First-principles data

| crystal | space group | method | unscreened Drude plasma frequency ħω_p [eV] | smallest principal value of unscreened ħω_p [eV] | lowest plasmon frequency [eV] | solar absorptance of an opaque sample [%] | visible light transmission (VLT) through a 10 nm film [%] | width of the energy range where the principal components of Re ε differ in sign [eV] |
|---|---|---|---|---|---|---|---|---|
| Zr2V3Mo | R-3m | DFT-r2SCAN | 3.73 | 3.59 | 10.09 | 36 | 12 | 0.00 |